DD-RSH-CAM predicts that a N interstitial defect (N_{i}) in WO3 [P2_1/c] (remark: this charge state isn't settled) has a distance from the N atom to its nearest neighbour, O (charge +5) of 1.19 Å.
DFT (r2SCAN) predicts that N on O's site in B-Nb2O5 [C2/c] (on the 8f site with 2 Nb neighbours at a mean 1.94 Å) (remark: this charge state isn't settled) has a distance from the N atom to its nearest neighbour, O (charge +7) of 1.20 Å, a displacement of the N atom from the lattice site (charge +7) of 2.74 Å, a distance from the N atom to its nearest neighbour, O (charge +5) of 1.22 Å, a displacement of the N atom from the lattice site (charge +5) of 1.78 Å, a distance from the N atom to its nearest neighbour, O (charge +2) of 1.29 Å and a displacement of the N atom from the lattice site (charge +2) of 0.81 Å.